Calculated properties

1. CH3C(O)CHC(CH2)O* dissociation to CH3CCHC(CH2)O* and O* on NiSi(010) with mixed Ni/Si termination (indexed with b < a < c): harmonic transition-state theory on RPBE//rev-vdW-DF2 log10 of the forward rate constant in s⁻¹ at 200 °C -2.1, log10 of the forward rate constant in s⁻¹ at 300 °C 0.5, log10 of the forward rate constant in s⁻¹ at 400 °C 2.4, log10 kb (s⁻¹ per site, unit coverages) at 300 °C -6.2
2. hexagonal La2O3, Al_La–v_O complex, charge -1, spin 1/2, on the O site with 4 La at a mean 2.39 Å, about Cs symmetry, nucleus: La with 7 O at 2.36 to 2.83 Å, 3.79 Å from the atom with the most spin, mean of 2 alike: DD-PBE0 on HSE06 geometries spin-up minus spin-down electron count in the atom's Voronoi cell 0.027 electrons
3. Si–N bond-breaking reaction between H3PO4 and Si(NH2)3-NH2 (silicon nitride in the cluster approximation) under aqueous conditions, 2 additional explicit waters, etchant concentration 1 mol/L, associative mechanism, alternative to the lowest-energy path located: LC-ωPBE-D3(BJ)/SMD//B3LYP-D4 (remark: this method missed its lab check; ωB97M-V's Si-N barriers are far below those from measured etch rates) activation free energy at 25 °C (largest rise from the reactants or any earlier minimum) 52.0 kJ mol⁻¹
4. Hf2Si2O5N2 with an amorphous structure, reaction Hf-N + H2 → Hf-H + H-N of one molecule with one Hf-N bond, one 2.05 Å Hf-N bond singled out for a low TS, attacked Hf center bearing 4 O and 1 N, outgoing N attached to 1 Si and 2 Hf with its other bonds 99° and 122° from the one that breaks: r2SCAN on r2SCAN+rVV10 geometries (remark: the same calculation in r2SCAN+rVV10 missed its lab check on reaction energies; a learned potential made the glass; other bonds change too; the search is unsure in glasses with a metal; the attacked bond doesn't fully break) overall reaction energy from the free gas molecule and guest-free glass to the product (negative if downhill) 0.14 eV